Computed values

Task: estimate the r2SCAN ΔSCF on HSE06 geometries result for a Si atom (bonded to 1 O at 1.63 Å, 1 F at 1.77 Å and 2 Si at 2.32 Å; bonded to the added F; 1.1 Å into the Si from the interface) at a regular Si-Si bond with added F (charge +1; 0.2 Å into the amorphous SiO2 from the interface) in a stack of Si(001) with an overlayer of SiO2 (remark: atoms' shifts narrowly missed their lab check; one small model of the interface; the frozen core made Si's shifts 12% too large in test molecules).
Answer: silicon 2p core-electron binding energy relative to its average inside the Si with the defect absent 2.91 eV

Q: What does r2SCAN ΔSCF on HSE06 geometries give for a Si atom (bonded to 1 N at 1.78 Å and 3 C at 1.86 to 1.91 Å; 4.7 Å from the defect's centre; 2.2 Å into the 4H-SiC from the interface) at interstitial H (charge -1; 6.8 Å into the 4H-SiC from the interface) in a stack of nitrided 4H-SiC(11-20)/SiO2 stack (remark: atoms' shifts narrowly missed their lab check; one small model of the interface; the frozen core made Si's shifts 12% too large in test molecules)?
A: The ΔE_B(Si 2p) relative to the same atom in the defect-free system is -0.40 eV.

Q: What does r2SCAN ΔSCF on HSE06 geometries give for a Si atom (bonded to 1 H at 1.48 Å, 2 Si at 2.35 Å and 1 Ge at 2.39 Å; bonded to the added H; 1.5 Å into the Si0.75Ge0.25 from the Si0.75Ge0.25/SiO2 interface at the channel's upper face) at a Si vacancy with added 2 H (charge 0; 2.5 Å into the Si0.75Ge0.25 from the Si0.75Ge0.25/SiO2 interface at the channel's upper face) in a stack of HfO2/SiO2 on Si0.75Ge0.25(001) pseudomorphically strained to Si (remark: atoms' shifts narrowly missed their lab check; one small model of the interface; the alloy is an ordered stand-in; the frozen core made Si's shifts 12% too large in test molecules)?
A: The ΔE_B(Si 2p) relative to the same atom in the defect-free system is -0.14 eV.

Task: estimate the r2SCAN ΔSCF on HSE06 geometries result for a Si atom (bonded to 3 O at 1.62 Å and 1 N at 1.67 Å; bonded to the added N; 3.2 Å into the amorphous SiO2 from the interface) at an O vacancy with added N (charge -1; 1.7 Å into the amorphous SiO2 from the interface) in a stack of amorphous SiO2 on an amorphous InGaZnO4 substrate (structural model 2) (remark: atoms' shifts narrowly missed their lab check; one small model of the interface; the frozen core made Si's shifts 12% too large in test molecules).
Answer: Si 2p binding energy shift relative to the average inside the defect-free amorphous SiO2 -1.36 eV

Q: What does PBEsol ΔSCF on HSE06 geometries give for a Si atom (bonded to 3 O at 1.62 to 1.65 Å and 1 Si at 2.39 Å; 1.2 Å from the defect's centre; 6.1 Å into the amorphous HfSiO4 from the interface) at an O vacancy (charge 0; 5.7 Å into the amorphous HfSiO4 from the interface) in a stack of Si(001) with an overlayer of HfSiO4 (remark: atoms' shifts narrowly missed their lab check; one small model of the interface; the frozen core made Si's shifts 12% too large in test molecules; includes this model's interface dipole)?
A: The silicon 2p core-electron binding energy relative to its average inside the Si with the defect absent is 2.31 eV, the initial-state Si 2p CLS vs. the mean line of the defect-free Si interior is 0.75 eV and the screening contribution to the Si 2p binding-energy shift with respect to the average inside the silicon without the defect is 1.56 eV.

Q: What does LAK ΔSCF on r2SCAN geometries give for a Si atom (bonded to 3 O at 1.64 to 1.65 Å and 1 N at 1.67 Å; bonded to the added N; 3.6 Å into the amorphous SiO2 from the electrode's outer plane) at N on O's site (2.1 Å into the amorphous SiO2 from the electrode's outer plane) in a stack of amorphous HfO2/amorphous SiO2 stack sandwiched between TiN(001) electrodes with 1.7 additional oxygen atoms/nm² (remark: atoms' shifts narrowly missed their lab check; one small model of the interface; the stack has a lower, rebuilt form; the frozen core made Si's shifts 12% too large in test molecules)?
A: The ΔE_B(Si 2p) relative to the same atom in the defect-free system is -0.95 eV.

Task: estimate the r2SCAN ΔSCF result for the Si_Hf–Y_Hf center in zircon-type HfSiO4 (charge -1, atom: Si with 5 O at 1.72 to 1.98 Å and 1 Si at 2.59 Å, part of the defect) (remark: such values missed their lab check; the frozen core may make Si's shifts 10 to 20% too large).
Answer: Si 2p core-level shift (CLS) referenced to the ideal bulk crystal 2.16 eV, initial-state contribution to the Si 2p core-level shift relative to the perfect crystal 2.52 eV and core-hole screening component of the silicon 2p XPS chemical shift vs. the defect-free crystal -0.36 eV

Task: estimate the PBEsol ΔSCF on HSE06 geometries result for a Si atom (bonded to 2 Si at 2.33 to 2.35 Å and 2 Ge at 2.39 to 2.42 Å; 3.9 Å from the defect's centre; 4.8 Å into the Si0.5Ge0.5 from the interface) at a Si vacancy (charge 0; 7.7 Å into the Si0.5Ge0.5 from the interface) in a stack of pseudomorphic Si0.5Ge0.5/Si(001) (remark: atoms' shifts narrowly missed their lab check; one small model of the interface; the frozen core made Si's shifts 12% too large in test molecules).
Answer: E_B(Si 2p) − ⟨E_B⟩(Si 2p inside defect-free Si0.5Ge0.5) -0.17 eV, silicon 2p chemical shift excluding final-state screening, referred to the average photoemission line inside the Si0.5Ge0.5 without the defect -0.09 eV and Si 2p CLS, final-state term (zero at the mean line inside defect-free Si0.5Ge0.5) -0.08 eV

Q: What does HSE06 ΔSCF give for a Si atom (bonded to 3 O at 1.74 to 1.93 Å; 3.2 Å from the defect's centre; 1.1 Å into the amorphous SiO2 from the interface) at an O vacancy with 2 La in place of Hf and Zr beside it (charge -2; 0.8 Å into the orthorhombic Hf0.5Zr0.5O2 from the interface) in a stack of orthorhombic Hf0.5Zr0.5O2(100) on amorphous SiO2 (remark: atoms' shifts narrowly missed their lab check; one small model of the interface; the alloy is an ordered stand-in; the frozen core made Si's shifts 12% too large in test molecules)?
A: The ΔE_B(Si 2p) relative to the same atom in the defect-free system is -2.27 eV.

Q: What does HSE06 ΔSCF give for a Si atom (bonded to 3 O at 1.54 to 1.57 Å; 2.4 Å from the defect's centre; 2.3 Å into the amorphous SiO2 from the interface at the Ga face (0001) of GaN) at an O vacancy (charge +2; 0.7 Å into the amorphous SiO2 from the interface at the Ga face (0001) of GaN) in a stack of SiO2 on polar GaN surfaces (remark: atoms' shifts narrowly missed their lab check; one small model of the interface; the frozen core made Si's shifts 12% too large in test molecules)?
A: The Si 2p binding energy shift relative to the average inside the defect-free amorphous SiO2 is 1.96 eV.

Q: What does r2SCAN ΔSCF on HSE06 geometries give for a Si atom (bonded to 3 O at 1.62 to 1.66 Å and 1 Si at 2.49 Å; 1.5 Å from the defect's centre; 0.5 Å into the amorphous SiO2 from the SiO2/Hf0.5Zr0.5O2 interface nearest the channel's lower face) at an O vacancy (charge 0; 1.7 Å into the amorphous SiO2 from the SiO2/Hf0.5Zr0.5O2 interface nearest the channel's lower face) in a stack of Hf0.5Zr0.5O2 on SiO2/Si(001) (remark: atoms' shifts narrowly missed their lab check; one small model of the interface; a final state kept from drawing electrons into an empty level; the frozen core made Si's shifts 12% too large in test molecules)?
A: The ΔE_B(Si 2p) relative to the same atom in the defect-free system is -0.82 eV.

Q: What does PBEsol ΔSCF on HSE06 geometries give for a Si atom (bonded to 1 F at 1.61 Å and 3 Si at 2.34 to 2.40 Å; bonded to the added F; 0.7 Å into the Si from the interface) at a Si dangling bond (backed by three Si) with added F (charge 0; 0.1 Å into the amorphous HfO2 from the interface) in a stack of Si(001) with an overlayer of HfO2 (remark: atoms' shifts narrowly missed their lab check; one small model of the interface; the frozen core made Si's shifts 12% too large in test molecules)?
A: The silicon 2p core-electron binding energy relative to its average inside the Si with the defect absent is 0.95 eV, the initial-state Si 2p CLS vs. the mean line of the defect-free Si interior is 0.70 eV and the screening contribution to the Si 2p binding-energy shift with respect to the average inside the silicon without the defect is 0.25 eV.

Task: estimate the PBEsol ΔSCF on HSE06 geometries result for a Si atom (bonded to 3 O at 1.62 to 1.67 Å and 1 Si at 2.51 Å; 1.4 Å from the defect's centre; 2.4 Å into the amorphous SiO2 from the Si/SiO2 interface at the channel's upper face) at an O vacancy (charge 0; 2.2 Å into the amorphous SiO2 from the Si/SiO2 interface at the channel's upper face) in a stack of ZrO2 on SiO2/Si(001) (remark: atoms' shifts narrowly missed their lab check; one small model of the interface; the frozen core made Si's shifts 12% too large in test molecules).
Answer: ΔE_B(Si 2p) relative to the same atom in the defect-free system -0.64 eV, initial-state Si 2p binding energy shift relative to the same atom in the defect-free structure -0.09 eV and final-state relaxation contribution to the Si 2p BE shift vs. the same atom with no defect -0.55 eV

Task: estimate the r2SCAN ΔSCF on HSE06 geometries result for a Si atom (bonded to 1 O at 1.62 Å, 2 N at 1.70 to 1.78 Å and 1 Cl at 2.07 Å; bonded to the added Cl; 4.1 Å into the amorphous Si4O5N2 from the interface) at a Si dangling bond (backed by two N and one O) with added Cl (charge 0; 4.2 Å into the amorphous Si4O5N2 from the interface) in a stack of Si4O5N2 on Si(001) (remark: atoms' shifts narrowly missed their lab check; one small model of the interface; the frozen core made Si's shifts 12% too large in test molecules; includes this model's interface dipole).
Answer: silicon 2p core-electron binding energy relative to its average inside the Si with the defect absent 3.83 eV

Task: estimate the PBEsol ΔSCF on HSE06 geometries result for a Si atom (bonded to 4 Si at 2.32 to 2.37 Å; 3.2 Å from the defect's centre; 7.9 Å into the Si from the other interface) at interstitial H (charge +1; 8.3 Å into the Si from the interface) in a stack of Si(001) with an overlayer of Si3N4 (remark: atoms' shifts narrowly missed their lab check; one small model of the interface; the frozen core made Si's shifts 12% too large in test molecules).
Answer: ΔE_B(Si 2p) relative to the same atom in the defect-free system 0.36 eV, initial-state Si 2p binding energy shift relative to the same atom in the defect-free structure 0.36 eV and final-state relaxation contribution to the Si 2p BE shift vs. the same atom with no defect 0.00 eV